Computed values

- Cs<sub>2</sub>AgBiI<sub>4</sub>Br<sub>2</sub> [I4/mmm, No. 139]: MS2 (remark: doubtful: it includes the strain energy of another functional's geometry) Cs<sub>2</sub>AgBiBr<sub>6</sub>–Cs<sub>2</sub>AgBiI<sub>6</sub> mixing energy (Fm-3m endmembers as reference) 5.478 meV per atom
- Cs<sub>2</sub>AgBiI<sub>2</sub>Br<sub>4</sub> [I4/mmm, No. 139]: MS2 (remark: doubtful: it includes the strain energy of another functional's geometry) Cs<sub>2</sub>AgBiBr<sub>6</sub>–Cs<sub>2</sub>AgBiI<sub>6</sub> mixing energy (Fm-3m endmembers as reference) 6.956 meV per atom
- Cs<sub>2</sub>AgBiI<sub>5</sub>Br [I4mm, No. 107]: r²SCAN (remark: doubtful: the cell and its end members may not have kept one structure) Cs<sub>2</sub>AgBiBr<sub>6</sub>–Cs<sub>2</sub>AgBiI<sub>6</sub> mixing energy (Fm-3m endmembers as reference) 4.703 meV per atom